Calculated properties

RuAs (ruthenium monoarsenide) [Pm-3m] | DFT-r2SCAN | calculated energy band gap 0.00 eV
Li₃B₄N₄ [Immm] | r2SCAN+rVV10 | E_form -1.03 eV atom⁻¹
Mg2HfTe4 [Cmmm], interstitial Ag | r2SCAN+rVV10 | excess volume of the cell with one added Ag atom over the pristine cell 19.1 Å^3 | change in the cell's net magnetic moment due to a single silver interstitial 0.00 μ_B
Re₃Ge₇ [Cmcm] | DFT-r2SCAN | compression modulus 165 GPa
Bi₂MgTe₄ [C2/m] | HSE06 with spin-orbit coupling | calculated energy band gap 0.54 eV
γ-dinickel orthosilicate | r2SCAN+U+rVV10 | compression modulus 230 GPa; vs experimental value: bulk modulus 213.6 GPa (spinel, 296 K, isothermal, Birch-Murnaghan fit with K' assumed 4, high-pressure X-ray diffraction)
Ba₂GaSbO₆ [Fm-3m] | DFT-r2SCAN (remark: no self-trapped carrier was found) | electron self-trapping energy 0.00 eV
Mn₃GaGe₄(110) surface [P-4n2] | DFT-r2SCAN | E_surf 0.95 J/m²
Nd₄O₅Te [P-3m1] | DFT-HSE06 | density ρ 7.20 g/cc | energy above the lowest-energy combination of other phases 75 meV per atom
PbBi₂O₄ [R-3m] | DFT-HSE06 | calculated smallest direct gap 3.17 eV
CsTh4Al3Si7 [P-6m2] | DFT-r2SCAN | density ρ 6.39 g/cc | energy above the lowest-energy combination of other phases 86 meV per atom | cohesive energy of the solid 4.95 eV atom⁻¹ | N(EF) 0.68 per eV per atom
K₂Ba₂ZrTiTa₂O₁₂ [R-3m] | DFT-r2SCAN | compression modulus 182 GPa
ZrSnSi [P4/nmm] | DFT-r2SCAN | average volume per atom 20.6 Å³/atom
Sc₂W₃O₁₂ (scandium tungstate) [Pbcn], interstitial hydrogen atom (Hᵢ) | the study of a defect (r2SCAN, against HSE06's band edges) | E_f(defect) at EF = (EV + EC)/2 for the most favorable chemical potentials 0.55 eV
La₁₂Ir₅OsO₃₆ [P-1] | DFT-r2SCAN | G 38 GPa | elastic modulus 100 GPa
rhombohedral dibismuth tritelluride [R-3m] | DFT-r2SCAN | net magnetic moment μ 0.00 μB/atom
ThRu2Ge2 [I4/mmm], (001) surface, another cut | DFT-r2SCAN | E_vac − EF 2.84 eV
FeSi-type ruthenium monosilicide(100) surface [P2₁3] | DFT-r2SCAN (remark: on (100), next to Ru) | r2SCAN activation energy for CH₄ dissociation from the gas phase 0.51 eV | activation barrier Ea for CH₄(ads) dissociation calculated with the r2SCAN functional 0.78 eV | CH₄ dissociation TS energy (r2SCAN) 0.51 eV | energy of dissociatively adsorbed CH₄ with adjacent fragments, using the r²SCAN functional 0.41 eV
Be15Sn2Ge15N32 [P1] | r2SCANh | density ρ 5.21 g/cc
beta-carborundum | r2SCAN+rVV10 | density ρ 3.23 g/cc | energy above the lowest-energy combination of other phases -324 meV per atom | cohesive energy of the solid 6.59 eV atom⁻¹; vs experimental value: density 3.21 g/cm³ (β (3C), 293 K), cohesive energy 6.34 eV per atom (β (cubic))
LiGaSi₂O₆ [P2₁/c] | DFT-r2SCAN | G 72 GPa | elastic modulus 176 GPa
HfFe₂Co₃ [P-3m1] | DFT-r2SCAN | average volume per atom 12.9 Å³/atom
Zn2PCl [I-42d] | r2SCAN+rVV10 | compression modulus 51 GPa
Sn2AsTe [R3m] | r2SCAN+rVV10 | average volume per atom 30.3 Å³/atom
NaTi₅O₈ [C2/m] | DFT-r2SCAN | E_form -2.97 eV atom⁻¹
Ti₆InGa₂(010) surface [C2/m] | DFT-r2SCAN | E_surf 1.66 J/m²
TlLaGe₂O₆ [C2/c] | DFT-r2SCAN (remark: with most of the surface rearranged) | average surface energy of the equilibrium crystal shape 0.54 J/m² | percentage of total facet area from the dominant form in the equilibrium morphology 55 % | flatness of the equilibrium crystal habit 1.51 | elongation of the equilibrium crystal shape 1.08 | Wulff shape sphericity Ψ 0.86 | 5 nm particle formation energy -2.099 eV atom⁻¹
InGaAs2 [I-42d], neutral Ga vacancy | DFT-r2SCAN | net moment change per monovacancy (ΔM_vac) 0.00 μ_B
PbGe₁₂Si₁₁O₄₈(101) surface [P1] | DFT-r2SCAN (remark: may be polar) | E_surf 1.29 J/m²
IrCd₄ [Im-3m] | DFT-r2SCAN | G 33 GPa | elastic modulus 87 GPa
W2O3(PO4)2 [P21/c], element: O | r2SCAN+U | surface oxygen vacancy formation energy 3.36 eV
pyrite-type RhSe2 [Pa-3] | r2SCAN+D3 | density ρ 7.95 g/cc | energy above the lowest-energy combination of other phases 48 meV per atom | N(EF) 0.75 per eV per atom; vs experimental value: density 8.03 g/cm³ (pyrite, powder, experimental density)